Calculated properties

PBEsol ΔSCF on r2SCAN+rVV10 geometries run on hydroxylated (-111) surface of monoclinic HfO2 with 2.3 terminal and 2.3 bridging OH groups per nm², surface Hf atom (bonded to 6 O, and to F of the adsorbate; 1.8 Å below the adsorbate-free surface's top heavy atom) beside intact adsorbed CH3F, adsorbed at a surface density of 0.76 × 10¹⁴ per cm² (remark: its lab check passed, but had no case like this; its calibration, in a metal, may not carry over; less sure for a transition metal in a compound) finished: binding energy E_b of the hafnium 4f7/2 level with respect to the vacuum level of the surface without adsorbates (calibrated to one measured line) = 21.23 eV